First-principles data

Compound  Method  Remark  Energy relative to the free gas (at the transition state for passing through) [eV]  Barrier to pass through the sheet from its physisorption well [eV]  Barrier from its well within the opening to the highest point of its way through [eV]
pristine freestanding hexagonal SiO2 bilayer with one CO2 molecule on it  rev-vdW-DF2 on r2SCAN+rVV10 geometries  r2SCAN+rVV10 missed its lab check on the few such cases measured; partly strain, at r2SCAN+rVV10's lattice constant  0.74  0.89  0.54